DFT results

Compound  Symmetry  Case  Method  dNN(Cr–N) at q = +3 [Å]  dNN(Cr–N) at q = +1 [Å]  dNN(Cr–B) at q = 0 [Å]  dNN(Cr–B) at q = -1 [Å]  dNN(Cr–B) at q = -2 [Å]  dNN(Cr–B) at q = -3 [Å]
Al7BN8  Cm, #8  Cr at an interstitial site, ordered phase of the alloy  DD-RSH-CAM  1.94  1.97  1.96  1.90  1.90  1.88